DFT results

| compound | system | method | remark | min. Al-N bond distance [angstrom] | maximum bond distance r_max(Al–N) [angstrom] | surface–adsorbate Al–Cl bond length [angstrom] |
|---|---|---|---|---|---|---|
| clean AlN(10-10) slab | surface Al atom (bonded to 3 N, and to Cl of the adsorbate; level with the adsorbate-free surface's top heavy atom) beside intact adsorbed AlMe2Cl, coverage 1.08 per nm² | r2SCAN+rVV10 | at best metastable, as a reacted form is lower | 1.78 | 1.89 | 2.36 |